Simulation summary

* In3Na (space group I4/mmm): GGA-PBEsol lowest optical phonon at the zone centre (negative if imaginary) 69.13 cm⁻¹
* I4Li2Sn (space group C2/m): r²SCAN lowest optical phonon at the zone centre (negative if imaginary) 26.93 cm⁻¹, mean electronic relative permittivity 4.439, long-wavelength refractive index (mean over directions) 2.107
* In3AlAs3Sb (space group Pm): LDA lowest optical phonon at the zone centre (negative if imaginary) 33.36 cm⁻¹
* ordered In0.25Ga0.5Al0.25 (space group P4/mmm): GGA-PBEsol lowest optical phonon at the zone centre (negative if imaginary) 41.15 cm⁻¹
* Ti2Mo2Cu (space group I4/mmm): GGA-PBEsol lowest optical phonon at the zone centre (negative if imaginary) 130.9 cm⁻¹
* NaYSeTe (space group I212121): GGA-PBEsol (remark: doubtful: it relaxed to a cell whose proportions differ from the given one's by over 8%) lowest optical phonon at the zone centre (negative if imaginary) 52.03 cm⁻¹, mean electronic relative permittivity 6.286, long-wavelength refractive index (mean over directions) 2.507
* GaMg4NbO8 (space group F-43m): r²SCAN lowest optical phonon at the zone centre (negative if imaginary) 157.9 cm⁻¹, mean lattice thermal conductivity at 300 K 16.26 W/(m K), mean lattice thermal conductivity at 300 K with a single isotope of each element 16.43 W/(m K)
* CaTlSbBr2Cl4 (space group C2), -3% uniaxial strain along [001]: GGA-PBEsol lowest optical phonon at the zone centre (negative if imaginary) 20.18 cm⁻¹, mean electronic relative permittivity 3.936, long-wavelength refractive index (mean over directions) 1.984